Calculated properties

compound  case  theory  remark  out-of-plane IR intensity per cell [km/mol]
amorphous SiO$_{2}$ with a surface OH density of 4.1 nm⁻²  band of the twist of CH2 bonded to C and Si (mixed with the rock of CH3 bonded to C; the lower in wavenumber of 2 such; one mode per cell) at the reacting site after the step O-H* + O-Si(nPr)Cl2* → (O)2Si(nPr)Cl* + HCl (earlier: Si(nPr)Cl3 binds at O-H and loses Cl as HCl), cell area 1.5 nm²  r2SCAN+rVV10  not checked against measurements; one small patch, and a learned potential made the glass; the product may have lower forms  0.4